We ran HSE06 under pressure (with r2SCAN's cells and pressures) on Ca2HgAs2 in I4/mmm and found that its derivative of the HSE06 energy gap with respect to ln V is 4.13 eV and its HSE06 volume deformation potential of the minimum direct band gap is -0.55 eV. We ran HSE06 under pressure (with r2SCAN's cells and pressures) on Cs2Te in Pnma and found that its derivative of the HSE06 energy gap with respect to ln V is -2.56 eV and its HSE06 volume deformation potential of the minimum direct band gap is -2.56 eV. We ran HSE06 under pressure (with r2SCAN's cells and pressures) on double perovskite AgCs2AsCl6 and found that its derivative of the HSE06 energy gap with respect to ln V is 2.62 eV and its HSE06 volume deformation potential of the minimum direct band gap is 0.58 eV. We ran HSE06 under pressure (with r2SCAN's cells and pressures) on NaMgN in Pbcm and found that its derivative of the HSE06 energy gap with respect to ln V is -5.66 eV and its HSE06 volume deformation potential of the minimum direct band gap is -5.87 eV. When In3KS4 in I422 is calculated with HSE06 under pressure (with r2SCAN+rVV10's cells and pressures), the derivative of the HSE06 energy gap with respect to ln V is 4.79 eV and the HSE06 volume deformation potential of the minimum direct band gap is 5.31 eV. We ran HSE06 under pressure (with r2SCAN+rVV10's cells and pressures) on CuKTe in P6_3/mmc and found that its derivative of the HSE06 energy gap with respect to ln V is -3.63 eV and its HSE06 volume deformation potential of the minimum direct band gap is -3.63 eV. When AuMgCsSe2 in Cccm is calculated with HSE06 under pressure (with r2SCAN's cells and pressures), the derivative of the HSE06 energy gap with respect to ln V is 3.95 eV and the HSE06 volume deformation potential of the minimum direct band gap is 3.95 eV. We ran HSE06 under pressure (with r2SCAN+rVV10's cells and pressures) on TlCs2SbCl6 in Fm-3m and found that its derivative of the HSE06 energy gap with respect to ln V is 6.57 eV and its HSE06 volume deformation potential of the minimum direct band gap is 6.57 eV. We ran HSE06 under pressure (with r2SCAN's cells and pressures) on anti-Ruddlesden-Popper Na4OI2 and found that its derivative of the HSE06 energy gap with respect to ln V is -3.39 eV and its HSE06 volume deformation potential of the minimum direct band gap is -3.39 eV. When IrAgRb2Br6 in Fm-3m is calculated with HSE06 under pressure (with r2SCAN+rVV10's cells and pressures), the derivative of the HSE06 energy gap with respect to ln V is -0.08 eV and the HSE06 volume deformation potential of the minimum direct band gap is -0.08 eV. When Sr2NI in R-3m is calculated with HSE06 under pressure (with r2SCAN's cells and pressures), the derivative of the HSE06 energy gap with respect to ln V is -4.23 eV. We ran HSE06 under pressure (with r2SCAN+rVV10's cells and pressures) on Rb2Se in Pnma and found that its derivative of the HSE06 energy gap with respect to ln V is -3.15 eV and its HSE06 volume deformation potential of the minimum direct band gap is -3.15 eV.